First-principles data

* Pd₃Ca₂Sb (R-3m, no. 166): PBEsol frequency of the lowest Γ-point optical mode (negative values denote imaginary frequencies) 73.78 1/cm, ab-plane electron-phonon resistivity at 300 K 22.30 μΩ·cm, phonon-limited resistivity along the c axis at 300 K 8.978 μΩ·cm, electron-phonon coupling parameter 0.266, average distance an electron travels between collisions at 300 K 10.78 nm
* AlGaSc₂N₄ (C2/m, no. 12), P = 4 GPa: DD-r2SCANH calculated electronic band gap 2.33 eV